DFT results

| Compound | System | Method | Remark | Result |
|---|---|---|---|---|
| amorphous In-Ga-Zn oxide (In:Ga:Zn = 4:2:3) | In atom (bonded to 5 O; to 6 O without the defect; 2.04 Å from the defect) at an O vacancy (charge +2; the missing O was bonded to 2 In, 1 Ga and 1 Zn; nearest metals In at 2.0 Å, Zn at 2.3 Å, Ga at 2.3 Å, In at 2.7 Å and In at 3.4 Å) | DFT (r2SCAN) | such values missed their lab check, which had only other elements; a learned potential made the glass; the structure isn't a minimum in HSE06 | C_Q(¹¹⁵In) 276 MHz; quadrupolar asymmetry parameter ηQ 0.15 |
| InGaZnO4 in a low-density amorphous state at 5.24 g/cm³ | In atom (bonded to 5 O; 3.38 Å from the defect) at interstitial H (charge +1; as a hydroxyl; nearest metals Zn at 2.5 Å, Zn at 2.5 Å, In at 2.8 Å, In at 2.8 Å and Ga at 2.9 Å) | LAK on r²SCAN geometries | such values missed their lab check, which had only other elements; a learned potential made the glass; includes a lasting rearrangement of the glass; the sign means little, as η is near 1 | C_Q(¹¹⁵In) -199 MHz |
| amorphous In-Ga-Zn oxide (In:Ga:Zn = 5:1:6) | In atom (bonded to 5 O; 3.76 Å from the defect) at interstitial H (charge +1; as a hydroxyl; nearest metals Zn at 2.2 Å, Zn at 2.5 Å, In at 2.6 Å, In at 2.7 Å and Ga at 2.9 Å) | LAK on r²SCAN geometries | such values missed their lab check, which had only other elements; a learned potential made the glass; the sign means little, as η is near 1 | C_Q(¹¹⁵In) 172 MHz |
| a-In-Zn-O (cation ratio In:Zn = 1:1) | In atom (bonded to 6 O; 3.76 Å from the defect) at an O vacancy holding one H (charge -1; as H on metal; the missing O was bonded to 3 In and 1 Zn; nearest metals In at 1.7 Å, In at 2.3 Å, In at 2.5 Å, In at 2.5 Å and Zn at 3.5 Å) | DFT (r2SCAN) | such values missed their lab check, which had only other elements; a learned potential made the glass; it may ionize in a larger cell; metals trap two of the electrons, and in HSE06 such forms are almost never as stable as charge +1 | C_Q(¹¹⁵In) 235 MHz; quadrupolar asymmetry parameter ηQ 0.50 |